First-principles data

## SbInPAs (R3m), at 4 GPa
HSE06 results
electronic density of states near the Fermi level (within about 0.2 eV): 0.142 states/eV per atom

## In3Sb2As (I4/mmm)
MN15-L results
electronic density of states near the Fermi level (within about 0.2 eV): 0.563 states/eV per atom

## ZnGaSc2 (Fm-3m)
PBEsol results
electronic density of states near the Fermi level (within about 0.2 eV): 0.672 states/eV per atom
average electron speed at the Fermi level: 3.038 10⁵ m/s

## Cu3AuPd (C2/c)
OFR2 results
electronic density of states near the Fermi level (within about 0.2 eV): 0.308 states/eV per atom

## MoTa3N2 (P3m1), +3% biaxial strain in the (0001) plane, other dimensions held
HISS+SOC results
electronic density of states near the Fermi level (within about 0.2 eV): 0.430 states/eV per atom
strain energy: 41.33 meV/atom
average in-plane normal stress (+ tensile, − compressive): 15.64 GPa

## Sn4N (Cmce)
LDA results
electronic density of states near the Fermi level (within about 0.2 eV): 0.396 states/eV per atom

## Ta2TiNb2C5 (R3m), at 2 GPa
rSCAN results
electronic density of states near the Fermi level (within about 0.2 eV): 0.295 states/eV per atom

## FeMg2Al3Ga3 (P-62m)
LDA results
electronic density of states near the Fermi level (within about 0.2 eV): 0.556 states/eV per atom

## Mo2RhAl (P4/mmm), on the lattice of Mo2RhCo
r2SCAN+rVV10 results
electronic density of states near the Fermi level (within about 0.2 eV): 0.525 states/eV per atom
average electron speed at the Fermi level: 3.285 10⁵ m/s

## Nb5W4Cr (P4/mmm)
r2SCAN+rVV10 results
electronic density of states near the Fermi level (within about 0.2 eV): 0.734 states/eV per atom

## AgCu2 (I4/mmm)
r2SCAN results
electronic density of states near the Fermi level (within about 0.2 eV): 0.270 states/eV per atom
average electron speed at the Fermi level: 10.76 10⁵ m/s
relative energy E_rel (reference: P63/mmc structure): -106.8 meV/atom

## In2CuAg2Pt (P3m1)
LDA results
electronic density of states near the Fermi level (within about 0.2 eV): 0.254 states/eV per atom

## copper metasilicate (R-3)
PBEsol results
electronic density of states near the Fermi level (within about 0.2 eV): 0.541 states/eV per atom
spin polarization near the Fermi level: -99.55 %
maximum local spin moment: 0.620 μB

## GaAlZnPtSc4 (R3m)
PBEsol results
electronic density of states near the Fermi level (within about 0.2 eV): 0.542 states/eV per atom

## Ga6Au3Pd (P3m1), at 8 GPa
MS-PBEl results
electronic density of states near the Fermi level (within about 0.2 eV): 0.279 states/eV per atom

## MnTiAs (P-62m), spins parallel
v2-sregTM results
remark: doubtful: the average over energy may be far from the value at the Fermi level itself, and can even change the other way
electronic density of states near the Fermi level (within about 0.2 eV): 0.585 states/eV per atom

## Nb2GeSTe (P3m1)
rev-vdW-DF2 results
electronic density of states near the Fermi level (within about 0.2 eV): 0.478 states/eV per atom

## Ge3Pb6C (R3m)
mBEEF results
electronic density of states near the Fermi level (within about 0.2 eV): 0.234 states/eV per atom

## SnAg2Mg (P4/mmm)
r2SCAN results
electronic density of states near the Fermi level (within about 0.2 eV): 0.302 states/eV per atom

## Zr2Si (P4/nmm)
HSE06 results
electronic density of states near the Fermi level (within about 0.2 eV): 0.513 states/eV per atom

## Ga2B3NSb4 (R3m)
BLYP results
electronic density of states near the Fermi level (within about 0.2 eV): 0.278 states/eV per atom

## Ag4Cu5 (I4/m), on the lattice of Pd5Ag4
PBEsol results
electronic density of states near the Fermi level (within about 0.2 eV): 0.318 states/eV per atom

## body-centered cubic tin, at 1.5 GPa
SCAN results
electronic density of states near the Fermi level (within about 0.2 eV): 0.529 states/eV per atom
average electron speed at the Fermi level: 15.97 10⁵ m/s

## Ti7Ni (Im-3m)
BEEF-vdW results
electronic density of states near the Fermi level (within about 0.2 eV): 2.090 states/eV per atom
polycrystalline shear modulus in the Voigt-Reuss-Hill approximation: 25.69 GPa
E_VRH: 71.71 GPa
C11: 129.4 GPa
C12: 107.0 GPa
C44: 44.37 GPa